| compound | symmetry | case | theory | remark | computed band gap Eg [eV] | observed |
|---|---|---|---|---|---|---|
| tetragonal MoO6Re | P4/mmm, no. 123 | - | r2SCAN meta-GGA | - | 0.0 | - |
| tetragonal NbTaW6 | P4/mmm, no. 123 | biaxially strained by +1% in the (001) plane | DFT-LDA | - | 0.0 | - |
| tetragonal AgBaNaS4Ti | I-4, no. 82 | - | DSH | - | 2.5 | - |
| C6Cl4O2 | P21/c | - | DSH | - | 4.4 | - |
| C2Cl4N3P | Cmcm | - | GW (G₀W₀@HSE06) | - | 6.5 | - |
| monoclinic Ni3Pt4W2 | C2/m, no. 12 | uniaxial [100] strain of +2.4%, laterally clamped | HSE06 hybrid DFT | - | 0.0 | - |
| Zr2TiNi2Si3 | Cmc21 | - | HSE06 hybrid DFT | - | 0.0 | - |
| ZrCo6P4 | P-6m2 | +2.4% biaxial strain in the (10-10) plane | MS0 | - | 0.0 | - |
| triclinic CdHg2MgSe4 | P-1, no. 2 | - | DFT (PBEsol) | - | 1.1 | - |
| cubic Al3GeN | Pm-3m, no. 221 | 12 GPa | r2SCAN+SOC | - | 0.0 | - |
| Nb2MnCu9 | P4/mmm | - | PBEsol+DMFT | not the ground state | 0.0 | - |
| BaLa2MgS5 | I4/mcm | - | DFT (PBEsol) | - | 1.3 | - |
| tetragonal As2CuIrLa2O2 | P-4m2, no. 115 | - | HSE06 hybrid DFT | - | 0.0 | - |
| orthorhombic Cr6Ni3Pt | Amm2, no. 38 | 8 GPa | SG4 | - | 0.0 | - |
| Pt | R-3m | +1% biaxial strain in the (0001) plane | HSE06 hybrid DFT | - | 0.0 | unstrained Pt (phase not stated): band gap 0 eV (a metal, no gap) |
| PuGe | Pnma | +1.5% biaxial strain in the (100) plane | HSE12 | - | 0.0 | - |